compound  symmetry  system  theory  density of states within about 0.4 eV of the Fermi level [states/eV per atom]
Rh3Al4  No. 166  neutral Rh vacancy (V_Rh) (11-fold site), 28-atom host supercell  r²SCAN  0.350
ZrNi3Ge2  No. 194  -  r²SCAN+rVV10  0.594